DFT results

According to PBE+U, PZT 50/50 (Pb2ZrTiO6) [Amm2, orthorhombic] ((001) biaxial strain, ε = -1.5%) has a theoretical smallest direct gap of 2.265 eV.
At the DFT-PBE level, GaAl4As4Sb [R3m] (-0.8% biaxial strain in the (0001) plane) shows a volume of 24.6 Å³/atom.
At the TPSS level, Zr2InSe3 [P-3m1, trigonal] shows a density of states within about 0.2 eV of the Fermi level of 0.581 states/eV per atom.
At the DFT-r2SCAN level, Sn2SiGeTe8 [Pmmm, orthorhombic] shows a formation energy of 0.19 eV/atom.
At the vdW-DF-cx level, MoReS4 [P-6m2, hexagonal] shows a magnetic moment of 0.08 μB/atom.
According to DFT-r2SCAN, TlGeI3 [R3m, rhombohedral] (uniaxial strain ∥ [0001]: -0.8%) has a mean transverse strain of 0.090 %.
According to DFT-PBE, an atomically thin sheet of tin monosulfide (SnS) (keeping the SnSe lattice) has a theoretical band gap of 1.47 eV.
According to DFT-PBE, zirconium titanate (ZrTiO4) [P-4m2, tetragonal] (keeping the GeTiO4 lattice) has a hole mass (harmonic mean over directions) of 1.174 m_e.
According to PBE+U, CaLaNi2O5 [P4/mmm, tetragonal] has a largest spin moment on one atom of 1.550 μB.
At the DFT (LDA) level, TiSi7C8 [P3m1, trigonal] shows a lattice constant a of 3.085 Å, a lattice constant c of 20.38 Å, a density of 3.367 g/cm³ and a mean distance to the nearest neighbour of 1.887 Å.
At the LAK level, SiGa [I-4m2] shows a formation energy of 0.50 eV/atom.
At the DFT-r2SCAN level, Sr2PbTiO6 [Amm2, orthorhombic] (remark: doubtful) shows a hole mass (harmonic mean over directions) of 1.196 m_e.